According to HSE06, a random mixed crystal of IrSb$_{0.75}$As$_{2.25}$ [No. 204] has a computed electronic band gap of 0.6 eV.